First-principles data

r²SCAN+rVV10 gives a 5-layer stack of WS2 in AbA BcB CbC BaB AcA stacking (sites lettered from the bottom, anions in capitals) (remark: not checked against measurements) a valence band maximum relative to the vacuum above (at Γ) of -5.406 eV, a share of the valence band maximum on layer 1 from the bottom of 2 %, a share of the valence band maximum on layer 2 from the bottom of 13 %, a share of the valence band maximum on layer 3 from the bottom of 31 %, a share of the valence band maximum on layer 4 from the bottom of 40 % and a share of the valence band maximum on layer 5 from the bottom of 14 %. r²SCAN+rVV10 gives a parallel bilayer of Bi2Se3 on InSe in AbbA BcAbC stacking (sites lettered from the bottom, anions in capitals, strained to a common lattice) (remark: not checked against measurements) a valence band maximum relative to the vacuum above (at 0.12 of the way from Γ to K) of -5.859 eV, a share of the valence band maximum on layer 1 from the bottom of 58 %, a share of the valence band maximum on layer 2 from the bottom of 42 %, a conduction band minimum relative to the vacuum above (at Γ) of -4.796 eV, a share of the conduction band minimum on layer 1 from the bottom of 7 % and a share of the conduction band minimum on layer 2 from the bottom of 93 %. r2SCAN gives a single GeS sheet adopting the SnS crystal structure (at -2% biaxial strain, relaxed from a polar start) (remark: not checked against measurements) a valence band maximum relative to the vacuum above of -5.303 eV and a conduction band minimum relative to the vacuum above of -3.432 eV. r²SCAN+rVV10 predicts that monolayer GaSe-type GaTe on a polar monolayer of α-In2Se3 (1×1 on 1×1 cells, the polar layer strained to fit, the polar layer's dipole away from GaSe-type GaTe, which lies on its sixfold side) (remark: not checked against measurements) has a valence band maximum relative to the vacuum above (at 0.23 of the way from Γ to K) of -5.400 eV, a share of the valence band maximum on layer 1 from the bottom of 12 %, a share of the valence band maximum on layer 2 from the bottom of 88 %, a conduction band minimum relative to the vacuum above (at Γ) of -5.104 eV, a share of the conduction band minimum on layer 1 from the bottom of 72 % and a share of the conduction band minimum on layer 2 from the bottom of 28 %.